Calculated properties

r2SCAN+rVV10 predicts that cubic SnPb7Te8 (space group Fm-3m, #225) (remark: without LO-TO splitting) has a highest-frequency Γ mode without LO–TO splitting of 111 cm^-1.
DFT-r2SCAN predicts that triclinic BaH2SiP4O14 (space group P-1, #2) (remark: without LO-TO splitting) has a highest-frequency Γ mode without LO–TO splitting of 2732 cm^-1.